We ran r2SCAN on Au₂CdF₈ in #124 and found that its enthalpy of formation is -1.58 eV atom⁻¹.
When Ba3SrLa8F32 in P1 is calculated with PBE0, the enthalpy of formation is -4.29 eV atom⁻¹.
When Sc2Pd3Ag3 in Pmmm is calculated with r2SCAN, the cell volume per atom is 16.8 Å3/atom.
When ZnTiN₂ (zinc titanium nitride) in #166 is calculated with HSE06, the calculated E_gap is 1.53 eV.